polar orthorhombic (Pca21) HfO₂ with Y on 12.5% of the cation sites and compensating vacancies on 3.12% of the O sites, (001) film at 0% biaxial strain, one quasi-random Hf28Y4O62 cell, uniform polarization reversal with oxygen crossing the cation planes, through Pbcm by HSE06 on r²SCAN+rVV10 geometries -> computed band gap (at the transition state) 4.9 eV
wurtzite-structure AlN containing 8.33 at.% indium and 8.33 at.% lutetium relative to total cations, stress-free, one quasi-random Al40In4Lu4N48 cell by HSE06 on r²SCAN+rVV10 geometries (remark: this method missed its lab check) -> computed band gap (counting any defect levels) 4.5 eV